Task: estimate the WC result for trigonal B2 Hf3 S2 Zr1 (P3m1, trigonal).
Answer: average DOS within approximately ±0.2 eV of the Fermi level 0.407 states/eV per atom

Q: What does DFT-PBEsol give for tetragonal Co1 Mn1 Se4 Zn2 (P-42m, tetragonal) (remark: doubtful)?
A: The net magnetization is 0.25 μB/atom.

Q: What does PET-OMAD-S (machine-learned potential) give for Ag3Sn (Pm-3m)?
A: The Poisson's ratio νH in the Hill approximation is 0.402, the polycrystalline longitudinal elastic wave velocity vl is 3.720 km s⁻¹, the polycrystalline transverse sound velocity is 1.508 km s⁻¹ and the θD from elastic constants is 193.4 K.

Task: estimate the MACE-MPA-0 (machine-learned potential) result for trigonal C3 Nb5 W1 (P3m1, trigonal).
Answer: average volume per atom 13.8 Å^3/atom